First-principles data

formula, symmetry, case, method, result
tetragonal MgLa2NiIn, P4/mmm, +1.5% [110]/[001] shear strain, GGA-PBEsol, density of states within about 0.2 eV of the Fermi energy 0.835 states/eV per atom; elastic strain energy 0.421 meV atom⁻¹; tangential stress 0.332 GPa
cubic Cs2ScRuO6, Fm-3m, -, MS0, density of states within about 0.2 eV of the Fermi energy 0.503 states/eV per atom
LaCoZn, P-62m, on the lattice of LaIrZn, optB86b-vdW, density of states within about 0.2 eV of the Fermi energy 0.758 states/eV per atom
tetragonal TiNbTe, P4/nmm, constrained to the TiNbSe lattice, LDA, density of states within about 0.2 eV of the Fermi energy 0.765 states/eV per atom